Simulation summary

formula, space group, case, observed, method, remark, result
RbAuO₂, Pmmm, temperature: 300, -, DFT (r2SCAN), -, "κ_L,c(300 K) from DFT (r2SCAN) + phonon BTE 28.22 W m-1 K-1"
MgTa₉MoGa, P3c1, (101̄1) facet, -, DFT (r2SCAN), -, specific surface energy 2.51 J m-2
Li₂Pd₂Be₇B, R3m, spin-orbit: if heavy, -, "phonons alone in r2SCAN, at 300 K", -, "intrinsic (phonon-limited) resistivity ρ at 300 K 16.08 uOhm cm; electronic mean free path ℓ at T = 300 K from r²SCAN, with any spin–orbit coupling correction included 14.2 nm"
Pt3Ge2, Cmcm, -, -, DFT (r2SCAN), -, E_f -0.43 eV per atom
CaC, C2/c, -, -, DFT (r2SCAN), -, magnetization M 0.00 μB/atom
PtGa, P63/mmc, (20-21) surface, -, DFT (r2SCAN), -, specific surface energy 1.27 J m-2
Cu₂Zn₂Ga, P3m1, -, -, DFT (r2SCAN), -, K_0 111 GPa
C49-titanium disilicide, -, (101) facet, -, r2SCAN+rVV10, -, specific surface energy 1.95 J m-2
Rh₂As, Fm3̄m, -, -, DFT (r2SCAN), -, E_f -0.53 eV per atom
CsLiGa2Se2Cl4, P1, -, -, hybrid DFT (HSE06), -, atomic volume 29.9 A^3/atom
Na₃SbSeS₃, R3c, -, -, r2SCAN+rVV10, without LO-TO splitting, highest Γ-point phonon frequency 392 1/cm
Ca4TlPb3, P4/mmm, -, -, "r2SCAN, from the optical spectrum", -, Drude plasma energy ħω_p 5.87 eV
ordered W₀.₇₅Mo₀.₂₅Se₂, P6̄m2, -, -, r2SCAN+rVV10, without LO-TO splitting, highest Γ-point phonon frequency 355 1/cm
Co₉Al₇, Pm3̄m, (110) facet, -, DFT (r2SCAN), -, specific surface energy 2.24 J m-2
KLiTlFeF₆, F4̄3m, -, -, DFT (r2SCAN), -, mass density 5.21 g/cm³; energy above the convex hull of competing phases 6 meV per atom; E_coh 4.18 eV per atom
Ba2AuAs, Fm-3m, -, -, r2SCAN+rVV10, -, magnetization M 0.00 μB/atom
Ag₂TiO₃ (silver metatitanate), P6₃, -, -, r2SCAN+U, -, magnetization M 0.00 μB/atom
Ca₃Mg₂O₂N₂, R3̄m, -, -, hybrid DFT (HSE06), -, magnetization M 0.00 μB/atom
KB4N4, R3m, -, -, r2SCAN+rVV10, -, "lowest of the three principal plasma energies 1.50 eV; plasma frequency anisotropy ω_p,mid/ω_p,max along the principal axes 1; solar absorptance α_s (flat surface) 59 %; T_vis (daylight, 10 nm thick film) 91 %; plasmonic FOM (−Re ε/Im ε) at 1550 nm 5.14; reflectivity at 1550 nm 63 %"
ZnGaON, Pmc2₁, -, -, "derived from AMSET without the carriers' screening of phonons (r2SCAN's bands fitted to HSE06's, with spin-orbit coupling), and from the phonons' Boltzmann equation (r2SCAN)", -, peak n-type ZT at 600 K with the lattice thermal conductivity scaled from 300 K 0.010
Li₂PdH₄, I4/mmm, -, -, r2SCAN+rVV10, -, E_f -0.34 eV per atom
Na₂SeO₄ (disodium selenate), Cmcm, -, Na2SeO4 (Fddd): formation enthalpy = -1069 kJ/mol (298 K), hybrid DFT (HSE06), -, E_f -1.38 eV per atom
half-Heusler ZrCoAs, -, carriers: holes, -, "a model fitted to full electron-phonon transport (PBEsol, on bands fitted to HSE06's, with spin-orbit coupling)", -, "optimised power factor S²σ for hole doping (directional mean, model calibrated on full matrix elements) 49 μW/(cm K²)"
NaHf₂BO₂, P3̄m1, -, -, DFT (r2SCAN), -, magnetization M 0.00 μB/atom